Simulation summary

When a free-standing (101) film of 5 cation layers cut from tetragonal (P42/nmc) HfO2 (indexed on a 3.6 × 3.6 × 5.2 Å cell, at +1.5% biaxial strain, bare) is calculated with r²SCAN+rVV10 (remark: not checked against measurements; it may have no barrier to the lower form; only metastable), the layer-resolved ECoN averaged over both slab faces, cation layer 1 from the surface is 5.6, the layer-resolved ECoN averaged over both slab faces, cation layer 2 from the surface is 6.6 and the layer-resolved ECoN averaged over both slab faces, cation layer 3 from the surface is 6.6. We ran r²SCAN+rVV10 on a free-standing (010) film of 6 cation layers cut from polar orthorhombic (Pca21) ZrO2 (polar axis c, with 2 HF taken up on each face per 27 Å² cell) (remark: not checked against measurements; sensitive to the arrangement of H) and found that its effective co-ordination number of cation layer 1, counting inwards from the face whose vacuum level is higher is 7.2, its effective co-ordination number of cation layer 2, counting inwards from the face whose vacuum level is higher is 6.3, its effective co-ordination number of cation layer 3, counting inwards from the face whose vacuum level is higher is 6.6, its effective co-ordination number of cation layer 4, counting inwards from the face whose vacuum level is higher is 6.6, its effective co-ordination number of cation layer 5, counting inwards from the face whose vacuum level is higher is 6.2 and its effective co-ordination number of cation layer 6, counting inwards from the face whose vacuum level is higher is 7.1.